DFT results

Fm-3m CdF2(111) on C2221 Y3TaO7(110) by r2SCAN+rVV10 => work of separation (WoS) 1.82 J/m2, shortest distance across the interface 2.19 Å, potential step due to the interface dipole 0.0500 eV
MgGa2O4(001) with a Ni(001) overlayer by r2SCAN+rVV10 (remark: this method failed a lab check: a work of adhesion's change between two substrates) => interfacial cleavage energy 1.26 J/m2, adhesion energy Wad (capped at twice the metal's surface energy) 1.26 J/m2, contact angle 125 °
Pnma GdAlO3(001) on Pnma NdGaO3(100) by r2SCAN+rVV10 => work of separation (WoS) 3.82 J/m2, shortest distance across the interface 1.86 Å, potential step due to the interface dipole -0.00379 eV
AlN(10-10) grown on ZnTe(100) by r2SCAN+rVV10 => work of separation (WoS) 0.861 J/m2, shortest distance across the interface 1.97 Å, potential step due to the interface dipole -0.318 eV
Rh(111) grown on Os(0001), coincidence cell 2 by r2SCAN+rVV10 => work of separation (WoS) 5.22 J/m2, shortest distance across the interface 2.48 Å, work function difference (Rh minus Os) -0.292 eV
Cu3Sn(100) grown on Ti3AlC2(0001) by r2SCAN+rVV10 => work of separation (WoS) 3.64 J/m2, shortest distance across the interface 2.58 Å, work function difference (Cu3Sn minus Ti3AlC2) -0.108 eV
KCl(100) grown on In4Se3(010) by r2SCAN+rVV10 => work of separation (WoS) 0.136 J/m2, shortest distance across the interface 3.02 Å, potential step due to the interface dipole -0.585 eV
CaZrO3(001) grown on YScO3(001) by r2SCAN+rVV10 => work of separation (WoS) 3.22 J/m2, shortest distance across the interface 2.08 Å, potential step due to the interface dipole -0.116 eV
LaOF(101) grown on YVO4(100) by r2SCAN+rVV10 => work of separation (WoS) 0.976 J/m2, shortest distance across the interface 2.09 Å, potential step due to the interface dipole -0.950 eV
AlF3(10-14) grown on KZnF3(110) by r2SCAN+rVV10 => work of separation (WoS) 1.50 J/m2, shortest distance across the interface 1.78 Å, potential step due to the interface dipole 3.24 eV
MgCl2(0001) grown on SrF2(111), coincidence cell 2 by r2SCAN+rVV10 => work of separation (WoS) 0.182 J/m2, shortest distance across the interface 2.98 Å, potential step due to the interface dipole -0.201 eV
CrO2(101) grown on Ru(10-10) by r2SCAN+rVV10 => work of separation (WoS) 3.11 J/m2, shortest distance across the interface 1.90 Å, work function difference (CrO2 minus Ru) 1.20 eV
Cmcm CrB(010) on Pnma GeS(100) by r2SCAN+rVV10 (remark: this method failed a lab check: work of separation) => work of separation (WoS) 2.40 J/m2
Fm-3m Li2O(111) on Pna21 BeSiN2(100) by r2SCAN+rVV10 => work of separation (WoS) 1.84 J/m2, shortest distance across the interface 1.66 Å, potential step due to the interface dipole -3.48 eV
P4/nmm HfSiS(001) on P21/m Ta2Se3(10-1) by r2SCAN+rVV10 => work of separation (WoS) 0.330 J/m2, shortest distance across the interface 3.36 Å, work function difference (HfSiS minus Ta2Se3) 0.196 eV
Fm-3m NaF(100) on I4/mmm Cs2HgO2(001), fit 2 by r2SCAN+rVV10 => work of separation (WoS) 0.191 J/m2, shortest distance across the interface 3.10 Å, potential step due to the interface dipole 0.246 eV
K2HgO2(001) grown on Rb2HgO2(101), coincidence cell 2 by r2SCAN+rVV10 => work of separation (WoS) 0.382 J/m2, shortest distance across the interface 2.63 Å, potential step due to the interface dipole 0.126 eV
Pt(100) grown on Ba3In2O6(001) by r2SCAN+rVV10 (remark: this method failed a lab check: work of separation) => work of separation (WoS) 1.41 J/m2
α-W(110) grown on Mo2N(101) by r2SCAN+rVV10 => work of separation (WoS) 5.35 J/m2, shortest distance across the interface 2.44 Å, work function difference (W minus Mo2N) 1.31 eV
TiAl(101) on Zr-ended CaZrO3(010) (orthorhombic perovskite structure) by r2SCAN+rVV10 (remark: this method failed a lab check: a work of adhesion's change between two substrates) => interfacial cleavage energy 1.72 J/m2, adhesion energy Wad (capped at twice the metal's surface energy) 1.72 J/m2, contact angle 99.3 °
V8N(100) grown on ScPd3(100) by r2SCAN+rVV10 => work of separation (WoS) 4.64 J/m2, shortest distance across the interface 2.37 Å, work function difference (V8N minus ScPd3) 0.0575 eV
Nd2O2Se(0001) grown on trigonal Pr2O3(0001) by r2SCAN+rVV10 => work of separation (WoS) 2.18 J/m2, shortest distance across the interface 2.41 Å, potential step due to the interface dipole 0.170 eV
Li2S(110) grown on ZrOS(110) by r2SCAN+rVV10 => work of separation (WoS) 1.31 J/m2, shortest distance across the interface 1.91 Å, potential step due to the interface dipole -0.993 eV
bilayer ZrNbS4 by r2SCAN+rVV10 (remark: this method failed a lab check: work of separation) => reversible work of separation per unit interface area 0.322 J/m2
Ru(10-10) grown on BaF2(111), coincidence cell 2 by r2SCAN+rVV10 (remark: this method failed a lab check: work of separation) => work of separation (WoS) 0.743 J/m2
Ag(100) grown on tetragonal GeO2(100) by r2SCAN+rVV10 (remark: this method failed a lab check: work of separation) => work of separation (WoS) 0.748 J/m2
Na3AgO2(110) grown on monoclinic Ga2O3(100) by r2SCAN+rVV10 => work of separation (WoS) 1.28 J/m2, shortest distance across the interface 1.89 Å, potential step due to the interface dipole -2.48 eV
hexagonal BN(0001) grown on Ca2PI(10-14), coincidence cell 2 by r2SCAN+rVV10 => work of separation (WoS) 0.292 J/m2, shortest distance across the interface 3.54 Å, potential step due to the interface dipole -0.329 eV
Zr5Al3C(10-11) grown on Pd20Te7(11-20) by r2SCAN+rVV10 => work of separation (WoS) 3.63 J/m2, shortest distance across the interface 2.09 Å, work function difference (Zr5Al3C minus Pd20Te7) -1.12 eV
α-W(100) grown on ZrRu(100), coincidence cell 4 by r2SCAN+rVV10 => work of separation (WoS) 6.65 J/m2, shortest distance across the interface 2.77 Å, work function difference (W minus ZrRu) 0.0814 eV
BeO(10-10) grown on ZnGeN2(100) by r2SCAN+rVV10 => work of separation (WoS) 0.926 J/m2, shortest distance across the interface 1.78 Å, potential step due to the interface dipole -0.262 eV
P6/mmm YSi2(10-10) on Fm-3m NaCl(100) by r2SCAN+rVV10 (remark: this method failed a lab check: work of separation) => work of separation (WoS) 0.292 J/m2